Simulation summary

When SnAg₂BaTe₃S in P1 is calculated with r2SCAN+rVV10, the splitting of the top two valence bands is 0.99 eV.